Calculated properties

According to r2SCAN+rVV10, TiC(001) covered by Co(0001) has a work of separation of 3.33 J m-2, a Wad (capped at 2γ_metal) of 3.33 J m-2, a θc of 72.2 degrees and an interface distance d_int of 1.78 Å. Experimentally, Co on TiC has a work of adhesion of 3.64 J/m² (liquid metal (wetting), wetting experiments).

At the r2SCAN+rVV10 level, I4/mmm In(101) on P-6m2 ZrTe(11-20) shows a work of separation of 1.28 J m-2, a closest atomic contact across the interface of 2.99 Å and a contact potential difference Φ(In) − Φ(ZrTe) of 0.273 eV.

According to r2SCAN+rVV10, F-43m LuNiSb(110) on P42/mnm SnO2(110) has a work of separation of 1.87 J m-2, a closest atomic contact across the interface of 2.12 Å and an interface dipole of -1.74 eV.

At the r2SCAN+rVV10 level, Pm-3m LuMg(110) on P63/mmc SrIn2P2(0001), fit 2 (remark: this method failed a lab check: work of separation) shows a work of separation of 2.27 J m-2.

At the r2SCAN+rVV10 level, Fm-3m Al(110) on P6/mmm NbAu2(11-20), fit 2 shows a work of separation of 2.91 J m-2, a closest atomic contact across the interface of 2.55 Å and a contact potential difference Φ(Al) − Φ(NbAu2) of -1.04 eV.

According to r2SCAN+rVV10, monoclinic Ta2Te3(20-1)/tetragonal K2PdCl4(100) (remark: this method failed a lab check: work of separation) has a work of separation of 0.186 J m-2.

At the r2SCAN+rVV10 level, C54 RuAl2(001)/hexagonal MoS2(0001) shows a work of separation of 0.874 J m-2, a closest atomic contact across the interface of 2.37 Å and an interface dipole of -0.368 eV.

At the r2SCAN+rVV10 level, P6/mmm TiB2(10-11) on P63/mmc Ti(0001) shows a work of separation of 5.00 J m-2, a closest atomic contact across the interface of 2.27 Å and a contact potential difference Φ(TiB2) − Φ(Ti) of -0.0543 eV.

According to r2SCAN+rVV10, R-3m B13C2(0001) on P63/mmc La(0001), fit 2 has a work of separation of 4.01 J m-2, a closest atomic contact across the interface of 2.52 Å and a contact potential difference Φ(B13C2) − Φ(La) of 1.78 eV.

According to r2SCAN+rVV10, rhombohedral Al2O3(01-12)/hexagonal BeO(10-10) has a work of separation of 1.18 J m-2, a closest atomic contact across the interface of 1.62 Å and an interface dipole of 0.00477 eV.

At the r2SCAN+rVV10 level, rhombohedral CaMgC2O6(10-14)/tetragonal SnO2(100) shows a work of separation of 1.06 J m-2, a closest atomic contact across the interface of 2.03 Å and an interface dipole of -1.19 eV.

According to r2SCAN+rVV10, α-Ti3SiC2(0001)/hexagonal WC(10-11) has a work of separation of 4.82 J m-2, a closest atomic contact across the interface of 2.34 Å and a contact potential difference Φ(Ti3SiC2) − Φ(WC) of 0.605 eV.